Crystal, Symmetry, Case, Method, Remark, Result
AlH2(CH3)* → AlH(CH3)* + H* on Al/Ir-terminated IrAl(110), -, -, harmonic transition-state theory on RPBE//rev-vdW-DF2, a bond is so stretched that an adsorbate may be little more than its pieces, "log10 of the forward rate constant in s⁻¹ (200 °C) 12.4; log10 of the forward rate constant in s⁻¹ (300 °C) 12.6; log10 of the forward rate constant in s⁻¹ (400 °C) 12.7; log10 of the backward rate constant in s⁻¹ (300 °C, per site at unit coverages) 10.0"
amorphous Ta2O5 with 4.7 OH per nm², -, "band of the O-H stretch of OH bonded to Ta (3 modes per cell), 1.3 nm² cell", r2SCAN+rVV10, "such values missed their lab check in r2SCAN+rVV10; one small patch, and a learned potential made the glass", harmonic wavenumber of the band's lowest mode 3818 cm-1; harmonic wavenumber of the band's highest mode 3843 cm-1
β-N4Si3, "P63/m, hexagonal", "S-for-N substitution, N site at Wyckoff 2c (3-fold axis), q = +1, without phonon–carrier scattering, defect density 1e20 cm⁻³, orientational average", r2SCAN + T-matrix and Boltzmann transport, this method missed its lab check on dopants that give free carriers; the defect's scattering is probably a little low; this method makes the pure crystal's conductivity far too high, lattice thermal conductivity at 300 K (with only the defect's force-constant change) 144 W/(m K)
ZrO2 (polar orthorhombic Pca2₁) doped with Y on 6.25% of the cation sublattice and charge-balanced by vacancies on 1.56% of O sites, -, "(111) film, 0% biaxial strain, one Zr30Y2O63 SQS", PBEsol, not checked against measurements, lattice constant a 5.260 Å; lattice constant b 5.067 Å; lattice constant c 5.105 Å
H-covered Si(001)-2×1, -, "band of the bend of SiH bonded to three Si (the higher in wavenumber of 2 such; one mode per cell) at the reacting site after the step BH3(g) + H* → BH2* + H2(g) (at a surface Ge atom next to Si), 2.4 nm² cell", r2SCAN+rVV10, the product may have lower forms, share of the named motion in the band 80 %
"α-In2Se3/α-In2Se3 bilayer (top layer fourfold side up, bottom layer fourfold side down, stacking AbBcA BaCcB)", -, "at 0.5 GPa vertical pressure, sites listed from the bottom up, capitals for anions", rev-vdW-DF2 with spin-orbit coupling, "not checked against measurements; a layer's own planes slip at some shifts, so it may keep its form only by symmetry", valence band maximum relative to the vacuum above (at 0.38 of the way from Γ to K) -5.160 eV; share of the valence band maximum on layer 1 from the bottom 51 %; share of the valence band maximum on layer 2 from the bottom 49 %; conduction band minimum relative to the vacuum above (at Γ) -4.743 eV; share of the conduction band minimum on layer 1 from the bottom 48 %; share of the conduction band minimum on layer 2 from the bottom 52 %
reaction Ru(acac)3(g) + 9 HCOOH(g) → Ru(s) + 24 CO(g) + 39/2 H2(g), -, acac: acetylacetonate, optB88-vdW//rev-vdW-DF2, "this method missed its lab check, putting depositions too far uphill", electronic reaction energy 29.59 eV; reaction free energy with each gas at 1 bar (200 °C) 1.92 eV; reaction free energy with each gas at 1 bar (300 °C) -2.74 eV; reaction free energy with each gas at 1 bar (400 °C) -7.43 eV
gaseous C(OH), -, name: hydroxocarbon, PBE0-D3(BJ)//ωB97X-D3(BJ), not checked against measurements, vertical ionization energy 8.80 eV; adiabatic ionization energy 8.19 eV
AlAs4In3, "P-43m, cubic", "Si-for-Al substitution, atomically ordered alloy", r2SCAN+rVV10 with HSE06 band edges + a hydrogenic model with r2SCAN's band mass, "spin-orbit coupling matters here, and is left out; this method missed its lab check", transition level above valence band (+1/0) 1.03 eV; transition level below conduction band (+1/0) 0.00 eV
MoO2F2 + B → MoO2F + BF reaction with all species adsorbed on Mo(110), -, -, harmonic transition-state theory on r2SCAN+rVV10//rev-vdW-DF2, "the same calculation in rev-vdW-DF2 missed its lab check on barriers; the barrier may be too low, as DFT didn't follow the whole path", "log10 of the backward rate constant in s⁻¹ (300 °C, per site at unit coverages) 2.3"
Ta-O bond breaking by HCl(aq) in Ta2O5 modeled as a TaO(OH)2-OTaO(OH)2 cluster, -, "extra explicit H2O: 3, etchant: 1 mol/L, preassociated, pathway: metal binds incoming ligand first", PBE0-D3(BJ)/SMD//B3LYP-D4, "this method missed its lab check; no saddle was found, so a constrained structure stands in for it; includes the metal's uptake of water; the metal may hold too few waters; forms with a further bridge, which can be much lower, were left out", "Gibbs energy of the second transition state relative to the separated reactants (Ta-O breaks, 25 °C) -34.0 kJ/mol"
"HfO2:(Y,Ta) in the polar Pca2₁ phase, on 6.25% and 6.25% of cation sites respectively", -, "(001) film, 0% biaxial strain, one Hf28Y2Ta2O64 SQS", PBEsol, not checked against measurements, mean static permittivity (at fixed strain) 23.0; static permittivity normal to the film (at fixed strain) 22.9; mean optical permittivity 5.17; static permittivity along the long axis a (at fixed strain) 20.5; static permittivity along b (at fixed strain) 25.6; static permittivity along the polar axis c (at fixed strain) 22.9
gaseous CBr3I, -, name: tribromoiodomethane, ωB97X-D3(BJ), -, C-Br distance (center to ligand) 1.920 Å; C-I distance 2.121 Å; Br-C-Br angle 109 degrees; Br-C-I angle 110 degrees
single Sb atom on suspended h-BN monolayer containing one Stone-Wales (5-7-7-5) defect, -, "deposited from above, final relaxed position", r2SCAN+rVV10, this method missed its lab check; the atom heals the defect, height above the sheet's mid-plane 2.50 Å
rock-salt AlN co-doped with 8.33 at.% Mg and 4.17 at.% Ta (cation basis), -, "zero external stress, random alloy modelled by one Al42Mg4Ta2N48 SQS", LDA, the same calculation in r2SCAN+rVV10 missed its lab check, energy relative to the wurtzite phase 147.9 meV per formula unit
stepped Cu(100) surface with a single Al adatom at a close-packed step, -, -, transition-state theory on r2SCAN+rVV10, "this method missed its lab check on barriers; the prefactor is assumed, and may be tenfold off", rate per path of descending the step by exchange (25 °C) 1.2e+06 s⁻¹; rate per path of descending the step by exchange (100 °C) 2.6e+07 s⁻¹; rate per path of descending the step by exchange (250 °C) 9.3e+08 s⁻¹; rate per path of descending the step by exchange (400 °C) 6.7e+09 s⁻¹
extra Co atom in porous organosilicate dielectric (SiCOH) with 2 CH3 : 3 Si, -, "-1 charge state, Fermi level at the middle of the gap, averaged over supercells using the most stable site in each", HSE06 on r2SCAN geometries, not checked against measurements; the glass is a bond-switching model, solution energy (against a free Co atom) 1.55 eV
gas-phase dissociative electron attachment e⁻ + butyrolactone → C4H5O2 (SMILES O=C1[CH]CCO1) + H⁻, -, parent molecule: γ-butyrolactone, CCSD(T)//ωB97X-D3(BJ), not checked against measurements, thermochemical threshold energy at 0 K 3.33 eV
a free-standing (100) film of 6 cation layers cut from polar orthorhombic (Pca21) ZrO2, -, "polar axis c, with 2 HCl taken up on each face per 26 Å² cell", LDA on r2SCAN+rVV10 geometries, not checked against measurements, "surface energy (mean of both faces, relative to the crystal and free HCl at 0 K) -0.42 J/m²; energy relative to the bulk monoclinic (P21/c) phase and free HCl at 0 K -72.2 meV per cation; energy of the crystal that it was cut from relative to the bulk monoclinic (P21/c) phase 40.1 meV per cation; energy change from the bare film (per HCl taken up, negative if favorable) -1.732 eV"
anatase O2Ti, "I41/amd, tetragonal", "Fe-for-Ti substitution, charge +1, spin 3/2, about D2d symmetry, nucleus: Fe with 6 O at 1.85 to 1.86 Å, part of the defect and with the most spin", DD-PBE0 on HSE06 geometries, "a lower, rearranged state exists", net spin on the atom (in its Voronoi cell) 2.650 electrons
layered hexagonal (held flat) Al0.75Sc0.25N with Ga on 16.7% of the cation sites, -, "clamped to the wurtzite phase's (0001) plane at -2% biaxial strain, one quasi-random Al28Sc12Ga8N48 cell", HSE06 on r2SCAN+rVV10 geometries, not checked against measurements, highest filled level relative to the wurtzite film's (aligned at the anions) 1.43 eV; lowest empty level relative to the wurtzite film's (aligned at the anions) -0.31 eV
Ta/Ir(111) (fcc) with one Ta adatom per cell, -, surface area per cell: 102 Å², r2SCAN, -, mean Ir-Ta bond length between added atoms and the substrate 2.39 Å
amorphous Ga-Zn oxide (Ga:Zn = 1:1), -, "Zn atom (bonded to 4 O at 1.92 to 2.10 Å), defect-free, quenched sample 2", r2SCAN, such values missed their lab check; a learned potential made the glass, quadrupole coupling C_Q of ⁶⁷Zn 19.2 MHz; field-gradient asymmetry η 0.59
GeI4 on the (101) face of low-cristobalite SiO2 bearing 4.9 single silanol groups per nm², -, "adsorbed as the whole molecule, 0.61 per square nanometre", r2SCAN+rVV10, this method missed its lab check, adsorption energy (negative if bound) -0.67 eV
amorphous Al2O3 with 7.2 OH/nm², -, "full inhibitor layer of (dimethylamino)trimethylsilane (bound by SiMe3(NMe2) + H* → SiC3H9* + C2H7N), 1.11 nm² supercell, coverage of 2.7 molecules/nm²", ωB97M-V//r2SCAN+rVV10, r2SCAN+rVV10 missed its lab check on layers' densities and losses; one patch of a glass that a learned potential made; the slab has a lower form, mean reaction energy per molecule -1.10 eV; reaction energy of putting back the most weakly held molecule -1.13 eV
gamma-InSe, R3m, "Si on Se's site, on the 3a site with 3 In neighbours at a mean 2.65 Å", r2SCAN+rVV10, this charge state isn't settled, Bader charge of the Si atom (defect charge 0) -0.22 e
bare RuAl(110), -, "surface Ru atom (bonded to 6 Al and 4 Ru, and to C and Ga of the adsorbate; 0.2 Å above the adsorbate-free surface's top heavy atom) beside intact adsorbed GaEt3, coverage 1.00 per nm²", r2SCAN on r2SCAN+rVV10 geometries, "partly dissociated, with a bond stretched by over 18%; at best metastable, as a reacted form is lower", "Bader charge of Ru (ground state) -1.49 e; Bader charge of Ru (with the core hole, counting its charge) -1.40 e"
rutile O2Sn, "P42/mnm, tetragonal", "Al-for-Sn substitution paired with a vacancy on the O sublattice, charge +2, spin 1/2, about Cs symmetry, nucleus: O with 1 Al at 2.03 Å and 2 Sn at 2.24 to 2.26 Å, with the most spin", r2SCAN on HSE06 geometries, -, quadrupole coupling eQVzz/h of ¹⁷O -9.64 MHz; net spin on the atom (in its Voronoi cell) 0.732 electrons
the reaction Sc(cyclo[CCHCHCHCH])* → Sc* + cyclo[CCHCHCHCH]* on Al/Sc-terminated Al3Sc(111) precovered with 13.8 Al per nm², -, 1.16 nm² cell, harmonic transition-state theory on rev-vdW-DF2, this method missed its lab check on clean surfaces' barriers; DFT didn't follow the whole path, "log10 of the backward rate constant in s⁻¹ (300 °C, per site at unit coverages) 9.4"
gaseous RhCl2Br⁺, -, "quartet, cation of: bromodichlororhodium", B2GP-PLYP-D3(BJ)//ωB97X-D3(BJ), a ground state's spin is unsure, electronic energy of the doublet relative to the quartet 0.17 eV
a free-standing (011) film of 3 cation layers cut from antipolar orthorhombic (Pbca) Hf0.5Zr0.5O2, -, "indexed on a 10.0 × 5.2 × 5.1 Å cell, Hf and Zr in alternate planes, bare", r2SCAN+rVV10, "not checked against measurements; the film left that phase as it relaxed, and what it became depends on the search", excess stress per face along the cell's 7.29 Å edge (positive if tensile) 0.93 N/m; excess stress per face perpendicular to the cell's 7.29 Å edge (positive if tensile) 1.70 N/m; magnitude of the shear excess stress per face along the cell's 7.29 Å edge 0.35 N/m
α-MoTe2, -, "Al interstitial, optimal growth conditions for doping, Al at -0.78 eV on a chemical-potential scale where the pure element is 0", r2SCAN+rVV10 with HSE06 band edges + a hydrogenic model with r2SCAN's band mass, a lower state may be missing; not checked against measurements, formation energy with Fermi level at valence band top (charge 0) 3.05 eV